The initial uptake of Mo(CO)6 with no inhibitor on Cu2O(100) model of Cu native oxide with 5.6 bridging OH nm⁻² compared with amorphous SiO2 with 4.1 OH nm⁻² (10 Pa precursor partial pressure) was studied in transition-state theory on r2SCAN+rVV10 (no better than guessing on published processes) (remark: this method missed its lab check on sticking probabilities; first steps on ideal surfaces, not a film's selectivity; one patch of a glass that a learned potential made; the slab has a lower form; this approach missed its lab check on selectivity), where its log10(rate on oxidised Cu / rate on SiO2) at 150 °C equals 0.2, its log10(rate on oxidised Cu / rate on SiO2) at 250 °C equals 0.1 and its log10(rate on oxidised Cu / rate on SiO2) at 350 °C equals 0.0.